Simulation summary

the Bethe-Salpeter equation (on r²SCAN's bands, from G0W0's gap) predicts that PbCs2O2 (P-1) (gap: G0W0) has a calculated optical gap (first bright exciton, based on the G₀W₀ band gap) of 3.16 eV.